Simulation summary

Crystal; Space group; experiment; Functional; Formation energy [eV per atom]
Ba2Sc2O5; P4/mmm; -; r²SCAN; -3.39
Ca3WO6; P2_1/c; formation enthalpy -2933 kJ/mol (298 K); r2SCANh; -3.05
HfTiMn2FeSi; Cmc2_1; -; r²SCAN; -0.41
Ta3V2Si3B; P6_3/mcm; -; r²SCAN; -0.74
LiNbO2; P63/mmc; -; r²SCAN; -2.62
Bi2Si2O7; C2/m; -; r²SCAN; -2.24
Cs3BaSrBiO6; C2; -; r²SCAN; -1.87
CdNi4O5; P4/nmm; -; r2SCAN+U; -1.19
C1b MnNiSb; -; -; r²SCAN; -0.38
Au2GaAlO4; P-3m1; -; r²SCAN; -1.70
La2HfO5; Pnma; -; HSE06; -3.61
NaCu9; P4/nmm; -; r²SCAN; 0.07
PrAlO3; Pm-3m; -; r²SCAN; -3.54
MgTi3CN3; Pm-3m; -; r²SCAN; -1.54
PtGeS; Pca2_1; -; r²SCAN; -0.68
BiSc2ZrS2; P-3m1; -; r²SCAN; -1.47